DFT results

Within B3LYP-D4/C-PCM with 12 explicit outer waters, the monocation [Ag(C<sub>3</sub>H<sub>4</sub>N<sub>2</sub>)<sub>2</sub>]⁺ in water solution (linear, singlet, ligand bound by 2 ring N, protonated at ring N ×2; ligand, in any protonation state: imidazole) is found to have a d<sub>av</sub>(Ag–N_ring) of 2.097 Å, a n<sub>HB</sub> donated to outer-shell waters of 2 and a number of hydrogen bonds donated to the solute by outer-shell water molecules of 0.00.